Simulation summary

Formula & Case & Functional & Remark & Result \\
\hline
C2/m β-Ga2O3 as a free-standing (-201) film of 6 cation layers & indexed on a 12.2 × 3.0 × 5.8 Å cell, 2×1 cell, with 1 H2O taken up on each face per 45 Å² cell & r2SCAN+rVV10 & not checked against measurements & interlayer relaxation between cation layers 1 and 2 relative to the bulk (numbered from the surface, averaged over both faces) -10.1 %; interlayer relaxation between cation layers 2 and 3 relative to the bulk (numbered from the surface, averaged over both faces) 2.0 %; interlayer relaxation between cation layers 3 and 4 relative to the bulk (numbered from the surface, averaged over both faces) 1.0 % \\
a free-standing (100) film of 6 cation layers cut from polar orthorhombic (Pca21) ZrO2 & polar axis c, 1×2 cell, bare & r2SCAN+rVV10 & this method missed its lab check & interlayer relaxation between cation layers 1 and 2 relative to the bulk (numbered from the surface, averaged over both faces) 1.3 %; interlayer relaxation between cation layers 2 and 3 relative to the bulk (numbered from the surface, averaged over both faces) 0.9 %; interlayer relaxation between cation layers 3 and 4 relative to the bulk (numbered from the surface, averaged over both faces) 0.6 % \\
free-standing (0001)-cut membrane of corundum-structured Al2O3 (R-3c) comprising 8 cationic layers & indexed on a 4.8 × 4.8 × 13.0 Å cell, with 2 H2O taken up on each face per 20 Å² cell & r2SCAN+rVV10 & not checked against measurements & interlayer relaxation between cation layers 1 and 2 relative to the bulk (numbered from the surface, averaged over both faces) -8.9 %; interlayer relaxation between cation layers 2 and 3 relative to the bulk (numbered from the surface, averaged over both faces) 2.5 %; interlayer relaxation between cation layers 3 and 4 relative to the bulk (numbered from the surface, averaged over both faces) 0.0 %; interlayer relaxation between cation layers 4 and 5 relative to the bulk (numbered from the surface, averaged over both faces) -0.1 % \\
freestanding HfO2 membrane with (011) faces and 12 cation layers, derived from the polar oIII polymorph (Pca2_1) & polar axis c, 1×2 cell, with 1 × (O²⁻ added on the positive face and O²⁻ taken off on the negative face) per 74 Å² cell & r2SCAN+rVV10 & not checked against measurements & interlayer relaxation between cation layers 1 and 2 relative to the bulk (numbered from the positive polar surface) -16.8 %; interlayer relaxation between cation layers 2 and 3 relative to the bulk (numbered from the positive polar surface) 5.1 %; interlayer relaxation between cation layers 3 and 4 relative to the bulk (numbered from the positive polar surface) -2.3 %; interlayer relaxation between cation layers 4 and 5 relative to the bulk (numbered from the positive polar surface) 0.6 %; interlayer relaxation between cation layers 5 and 6 relative to the bulk (numbered from the positive polar surface) -0.7 %; interlayer relaxation between cation layers 6 and 7 relative to the bulk (numbered from the positive polar surface) 0.3 % \\
isolated slab of 5 cation layers cleaved from bulk rutile GeO2 (P42/mnm) along the (101) plane & bare & r2SCAN+rVV10 & this method missed its lab check & interlayer relaxation between cation layers 1 and 2 relative to the bulk (numbered from the surface, averaged over both faces) -0.2 %; interlayer relaxation between cation layers 2 and 3 relative to the bulk (numbered from the surface, averaged over both faces) 0.3 % \\
a free-standing (010) film of 4 cation layers cut from brookite (Pbca) TiO2 & indexed on a 9.2 × 5.4 × 5.1 Å cell, bare & r2SCAN+rVV10 & this method missed its lab check & interlayer relaxation between cation layers 1 and 2 relative to the bulk (numbered from the surface, averaged over both faces) -1.1 %; interlayer relaxation between cation layers 2 and 3 relative to the bulk (numbered from the surface, averaged over both faces) 0.1 % \\
a free-standing (110) film of 8 cation layers cut from cubic (fluorite, Fm-3m) CeO2 & with 2 × (O added as a peroxide) on each face per 42 Å² cell & r2SCAN+rVV10 & not checked against measurements & interlayer relaxation between cation layers 1 and 2 relative to the bulk (numbered from the surface, averaged over both faces) -5.0 %; interlayer relaxation between cation layers 2 and 3 relative to the bulk (numbered from the surface, averaged over both faces) 2.3 %; interlayer relaxation between cation layers 3 and 4 relative to the bulk (numbered from the surface, averaged over both faces) -0.7 %; interlayer relaxation between cation layers 4 and 5 relative to the bulk (numbered from the surface, averaged over both faces) 0.6 % \\
freestanding Hf0.5Zr0.5O2 membrane with (101) faces and 8 cation layers, derived from the polar oIII polymorph (Pca2_1) & polar axis c, Hf and Zr in alternate planes, at -3% biaxial strain, with 1 × (OH⁻ added on the positive face and H⁺ added on the negative face) per 35 Å² cell & r2SCAN+rVV10 & not checked against measurements & interlayer relaxation between cation layers 1 and 2 relative to the bulk (numbered from the positive polar surface) -7.8 %; interlayer relaxation between cation layers 2 and 3 relative to the bulk (numbered from the positive polar surface) -1.2 %; interlayer relaxation between cation layers 3 and 4 relative to the bulk (numbered from the positive polar surface) 0.1 %; interlayer relaxation between cation layers 4 and 5 relative to the bulk (numbered from the positive polar surface) 0.0 %; interlayer relaxation between cation layers 5 and 6 relative to the bulk (numbered from the positive polar surface) -1.4 %; interlayer relaxation between cation layers 6 and 7 relative to the bulk (numbered from the positive polar surface) 3.9 % \\
5-cation-layer free-standing (110) slab of α-PbO2-structured SnO2 (Pbcn) & indexed on a 4.7 × 5.7 × 5.2 Å cell, bare & r2SCAN+rVV10 & this method missed its lab check & interlayer relaxation between cation layers 1 and 2 relative to the bulk (numbered from the surface, averaged over both faces) -0.5 %; interlayer relaxation between cation layers 2 and 3 relative to the bulk (numbered from the surface, averaged over both faces) -0.3 % \\
a free-standing (11-20) film of 11 cation layers cut from wurtzite (P63mc) GaN & bare & r2SCAN+rVV10 & this method missed its lab check & interlayer relaxation between cation layers 1 and 2 relative to the bulk (numbered from the surface, averaged over both faces) -16.1 %; interlayer relaxation between cation layers 2 and 3 relative to the bulk (numbered from the surface, averaged over both faces) 4.1 %; interlayer relaxation between cation layers 3 and 4 relative to the bulk (numbered from the surface, averaged over both faces) -1.3 %; interlayer relaxation between cation layers 4 and 5 relative to the bulk (numbered from the surface, averaged over both faces) 0.3 %; interlayer relaxation between cation layers 5 and 6 relative to the bulk (numbered from the surface, averaged over both faces) -0.2 % \\
a free-standing (10-10) film of 6 cation layers cut from wurtzite (P63mc) ZnO & 2×1 cell, with 1 × (3 O replaced by 2 N) on each face per 34 Å² cell & r2SCAN+rVV10 & not checked against measurements & interlayer relaxation between cation layers 1 and 2 relative to the bulk (numbered from the surface, averaged over both faces) -6.0 %; interlayer relaxation between cation layers 2 and 3 relative to the bulk (numbered from the surface, averaged over both faces) 0.8 %; interlayer relaxation between cation layers 3 and 4 relative to the bulk (numbered from the surface, averaged over both faces) 0.2 % \\
free-standing (01-11) film of 4 cation layers cut from hexagonal (P-3m1) La2O3 & indexed on a 3.9 × 3.9 × 6.1 Å cell, bare & r2SCAN+rVV10 & this method missed its lab check & interlayer relaxation between cation layers 1 and 2 relative to the bulk (numbered from the surface, averaged over both faces) -1.6 %; interlayer relaxation between cation layers 2 and 3 relative to the bulk (numbered from the surface, averaged over both faces) 1.6 % \\
free-standing (110) film of 7 cation layers cut from zinc blende (F-43m) AlN & indexed on a 4.4 × 4.4 × 4.4 Å cell, bare & r2SCAN+rVV10 & this method missed its lab check & interlayer relaxation between cation layers 1 and 2 relative to the bulk (numbered from the surface, averaged over both faces) -15.5 %; interlayer relaxation between cation layers 2 and 3 relative to the bulk (numbered from the surface, averaged over both faces) 3.8 %; interlayer relaxation between cation layers 3 and 4 relative to the bulk (numbered from the surface, averaged over both faces) -0.7 % \\